Computed values

## lead zirconium oxide (PbZrO3) [Amm2], +3% (100) biaxial strain
PET-MAD-S 1.6 (machine-learned potential) results
ΔE vs. the undeformed cell: 17.36 meV per atom
average in-plane normal stress (+ tensile, − compressive): 5.659 GPa